According to transition-state theory on optB88-vdW//r2SCAN+rVV10 (no better than guessing on published processes), the initial uptake of bis(2,4-dimethylpentadienyl)ruthenium with no inhibitor on clean Ru(0001) surface versus an a-HfO2 surface with 6.7 OH groups per nm² (under 10 Pa of precursor) (remark: r2SCAN+rVV10 missed its lab check on sticking probabilities; first steps on ideal surfaces, not a film's selectivity; one patch of a glass that a learned potential made; the limits are for a further step that takes 1 s or no time; this approach missed its lab check on selectivity; uptake on HfO2 is rough; uptake on Ru(0001) may be too high) has a lower bound on log10 of the ratio of uptake rates, Ru(0001) to HfO2, at 150 °C of 0.0, a lower bound on log10 of the ratio of uptake rates, Ru(0001) to HfO2, at 250 °C of 0.0, an upper limit of log10(R_Ru(0001)/R_HfO2) for uptake at 150 °C of 3.8 and an upper limit of log10(R_Ru(0001)/R_HfO2) for uptake at 250 °C of 4.1.